First-principles data

Compound, Space group, System, Theory, Minimum distance between the two niobium atoms [Å]
Sc₉NbGe₆, P1, intermediate pair configuration, r2SCAN, 3.294